Crystal	Symmetry	Functional	Remark	Alloy formation enthalpy from the P4/mbm parent compounds Y₂Co₂In and Y₂Co₂Ga [meV per atom]	Isotropic Poisson ratio (VRH)	vL (polycrystal) [km/s]	Transverse elastic wave velocity in the polycrystal [km/s]	Debye characteristic temperature from elastic data [K]
tetragonal Y-Co-In-Ga compound Y₄Co₄InGa	#83	r2SCAN	doubtful: it relaxed to a cell whose proportions differ from the given one's by over 8%	-0.434	0.295	4.281	2.309	283.1